First-principles data

Within DFT (r2SCAN), monoclinic K₂CN₂ in C2/m is found to have an atomic volume of 17.9 A^3/atom.
Within DFT (r2SCAN), monoclinic SnVPt₂Se₈ in P2/m is found to have a theoretical band gap of 0.00 eV.
tetragonal CrNi in P4/mmm was studied in SCAN (remark: doubtful: it includes the strain energy of another functional's geometry), where its formation energy per atom equals 0.08 eV per atom.
NiTl2F6 in P-3m1 (on the lattice of PdTl2F6) was studied in DFT-PBEsol, where its c11 equals 30.37 GPa, its c12 equals 16.81 GPa, its c13 equals 2.21 GPa, its c33 equals 19.30 GPa and its c44 equals 0.43 GPa.
tetragonal TaNi₄Al₅ in P4/mmm was studied in LAK (remark: doubtful: it includes the strain energy of another functional's geometry), where its formation energy per atom equals -0.56 eV per atom.
rhombohedral InGa₄P₄Sb in R3m was studied in PET-OMAD-S (machine-learned potential), where its formation energy per atom equals -0.26 eV per atom.
tetragonal BaTiO₃ in I4/m was studied in TPSS, where its theoretical band gap equals 2.89 eV. When BaTiO3 (tetragonal perovskite) is measured, the band gap is 3.2 eV (approximate value).
Within TM, rhombohedral PtPd₂Ni₄ in R3m (spin polarisation off) (remark: doubtful: it includes the strain energy of another functional's geometry) is found to have a total energy relative to the FM-initialised calculation of 110.5 meV per Ni atom.
rhombohedral Sc₄Ag₂MgAl in R-3m (uniaxial strain ε = +1.5% along [11-20]) was studied in DFT (r2SCAN), where its DOS near EF (about ±0.2 eV) equals 0.830 states/eV per atom, its energy difference ΔE with respect to the unstrained lattice equals 1.282 meV atom⁻¹ and its uniaxial stress σ (positive in tension) equals 1.316 GPa.
Within hybrid DFT (HSE06), rhombohedral LaCuF₆ in R-3m is found to have a formation energy per atom of -2.88 eV per atom.
Within r²SCAN+rVV10, cubic Sr₂AlNbO₆ in Fm-3m (biaxially strained by +0.75% in the (111) plane) (remark: doubtful: the result may have an error that comes from the set-up or the analysis) is found to have an electron effective mass m* of 0.96 m₀.
Within DFT (r2SCAN), cubic Lu₂Nb₂O₇ in Fd-3m is found to have a mass per unit volume of 8.165 g/cm^3, a nearest-neighbor distance averaged over all atoms of 2.095 Å, a lattice parameter a of 10.18 Å and a mean distance between the niobium site and the 6 closest atoms of 2.054 Å.